According to r²SCAN on r²SCAN+rVV10 geometries, a free-standing (111) film of 6 cation layers cut from polar orthorhombic (Pca21) HfO2 (polar axis c, 1×2 cell, with 2 × (OH⁻ added on the positive face and H⁺ added on the negative face), doped with 2 La for Hf and 1 O vacancy per 90 Å² cell, dopants in the outermost cation layer at the polarization's negative face) (remark: the same calculation in r2SCAN+rVV10 missed its lab check; includes a lasting rearrangement of the host) has a segregation energy E_seg relative to the centre of the film (negative if favourable) of -1.822 eV per La. At the LDA on r²SCAN+rVV10 geometries level, a vacuum-separated Hf0.5Zr0.5O2 (101) slab containing 6 cation planes and constructed from the tetragonal structure (space group P42/nmc) (indexed on a 3.6 × 3.6 × 5.2 Å cell, Hf and Zr in alternate planes, with 2 H2O taken up on each face, doped with 2 La for Hf and 1 O vacancy per 45 Å² cell, dopants in the outermost cation layer at the face with the higher vacuum level before doping) (remark: the same calculation in r2SCAN+rVV10 missed its lab check; includes a lasting rearrangement of the host; the doped film is only metastable with the dopants in the middle) shows a segregation energy E_seg relative to the centre of the film (negative if favourable) of -0.654 eV per La.